SevenNet-l3i5 (machine-learned potential) gives Ta2NbGa2 (P4/mbm) (remark: without LO-TO splitting) a top zone-centre optical mode of 297 1/cm.

MACE-MPA-0 (machine-learned potential) gives CuHg₂InSe₄ (Cm, monoclinic) (remark: without LO-TO splitting) a top zone-centre optical mode of 183 1/cm.

MEAM (force field) predicts that Mn₅Fe (Cmmm, orthorhombic) (remark: without LO-TO splitting) has a top zone-centre optical mode of 202 1/cm.

DFT-PBEsol gives Y₂Pt₆Si (C2/m, monoclinic) (remark: without LO-TO splitting) a top zone-centre optical mode of 442 1/cm.

MACE-MPA-0 (machine-learned potential) gives Cd₆S₂Se₃Te (P31m, trigonal) (remark: without LO-TO splitting) a top zone-centre optical mode of 249 1/cm.

rVV10 predicts that IrSnS4 (C2/m) (remark: without LO-TO splitting) has a top zone-centre optical mode of 329 1/cm.

SevenNet-l3i5 (machine-learned potential) gives Mn₂CrCGe (I4/mcm, tetragonal) (remark: without LO-TO splitting) a top zone-centre optical mode of 838 1/cm.

MACE-MPA-0 (machine-learned potential) gives CoPt₂Cu₂ (R3m, rhombohedral) (remark: without LO-TO splitting) a top zone-centre optical mode of 234 1/cm.

DFT-PBEsol predicts that Sr₃Au₄Cu₂ (C2/m, monoclinic) (remark: without LO-TO splitting) has a top zone-centre optical mode of 186 1/cm.

PET-MAD-S 1.6 (machine-learned potential) gives Tl2TeCl2Br4 (C2/m) (remark: without LO-TO splitting) a top zone-centre optical mode of 256 1/cm.

PET-OMAD-S (machine-learned potential) predicts that MoRuGe4 (P21/m) (remark: without LO-TO splitting) has a top zone-centre optical mode of 288 1/cm.

SevenNet-0 (machine-learned potential) predicts that NaSr₃Sb₂H (Immm, orthorhombic) (remark: without LO-TO splitting) has a top zone-centre optical mode of 1001 1/cm.

DFT-PBEsol gives MgTi₂Ga₂ (P4/mbm, tetragonal) (remark: without LO-TO splitting) a top zone-centre optical mode of 303 1/cm.

SevenNet-0 (machine-learned potential) predicts that RuCoGaGe (F4̄3m, cubic) (remark: without LO-TO splitting) has a top zone-centre optical mode of 175 1/cm.

DFT-PBEsol predicts that MgY₄In₃ (I4/mmm, tetragonal) (remark: without LO-TO splitting) has a top zone-centre optical mode of 235 1/cm.

PET-OMat-S (machine-learned potential) gives inverse Heusler Fe₂CoAl (remark: without LO-TO splitting) a top zone-centre optical mode of 356 1/cm.

PET-OMat-S (machine-learned potential) predicts that Sc5S6 (C2/m) (remark: without LO-TO splitting) has a top zone-centre optical mode of 331 1/cm.

rVV10 gives NbMoS₃Se (Pm, monoclinic) (remark: without LO-TO splitting) a top zone-centre optical mode of 368 1/cm.

DFT-PBEsol gives Fe₂Co₃Pd₃ (P3m1, trigonal) (remark: without LO-TO splitting) a top zone-centre optical mode of 276 1/cm.

PET-OMat-S (machine-learned potential) gives Co2Pt3Ni4 (C2/m) (remark: without LO-TO splitting) a top zone-centre optical mode of 240 1/cm.

DFT-PBEsol gives SrSn₂Te₃ (P3̄m1, trigonal) (remark: without LO-TO splitting) a top zone-centre optical mode of 141 1/cm.

DFT-PBEsol gives ZrTiPd (I4mm, tetragonal) (remark: without LO-TO splitting) a top zone-centre optical mode of 269 1/cm.

PET-OMat-S (machine-learned potential) gives Ta₃Se₄ (P6₃/m, hexagonal) (remark: without LO-TO splitting) a top zone-centre optical mode of 254 1/cm.

DFT-PBEsol predicts that Ti₂VSi₆ (C222, orthorhombic) (remark: without LO-TO splitting) has a top zone-centre optical mode of 422 1/cm.